Calculated properties

According to DFT (r2SCAN), a neutral Ti vacancy in TiNi2Al (space group P63/mmc) (32-atom cell) has an average outward movement of the atoms coordinating the defect site of 0.024 Å and a displacement d$_{max}$ of the most displaced host atom of 0.102 Å.

According to DFT (PBEsol), a nitrogen atom occupying an oxygen lattice site in Ra$_2$YOsO$_6$ (space group No. 225) (1 in 18) (remark: not the ground state) has a substitution energy of 3.1 eV.

According to hybrid DFT (HSE06), the neutral nickel vacancy in Ni$_3$Ga$_7$ (space group No. 229) (40-atom cell) has a DOS near E$_F$ (about ±0.4 eV) of 0.185 states/eV per atom.

According to hybrid DFT (HSE06), NbFeGe (space group Pnma) has a calculated band gap of 0.0 eV.